formula	space group	method	enthalpy of formation [eV/atom]	measured
sodium niobium sulfide (NaNbS$_3$)	Pna2$_1$	r2SCAN+rVV10	-1.12	-
Re-Cu compound Re$_2$Cu	P6$_3$/mmc	PBE	0.17	-
Li2MgZrO4	Imm2	r2SCAN	-2.95	-
sodium copper fluoride (NaCuF$_4$)	P4/mbm	r2SCAN	-2.11	-
NH4GeF3	R3m	r2SCAN	-1.38	-
YTiO3Cl	C2/m	PBEsol	-3.18	-
strontium iron hydride (Sr$_2$FeH$_6$)	Fm-3m	r2SCAN	-0.58	-
Pr-Pd-Cd compound PrPdCd$_4$	Cmcm	r2SCAN	-0.39	-
actinium bismuth telluride (AcBiTe)	I4/mmm	r2SCAN	-1.43	-
ScGeS$_3$	R-3	r2SCAN+rVV10	-1.24	-
Tl$_3$(BH$_4$)Br$_2$	Cmcm	r2SCAN+rVV10	-0.42	-
SbCl	P2$_1$/m	r2SCAN+D4	-0.59	-
HfSnS3	R-3	r2SCAN+rVV10	-1.21	-
β-PtO2	Pnnm	r2SCAN+rVV10	-0.67	PtO2 (phase not stated): formation enthalpy = -134 kJ/mol (298 K)
Li4SrSb2	R-3m	r2SCAN	-0.92	-
PtCuBe4	R3m	r2SCAN	-0.32	-